1. Cs2Br2Cl3F (space group P3m1): HSE06 formation enthalpy -1.30 eV per atom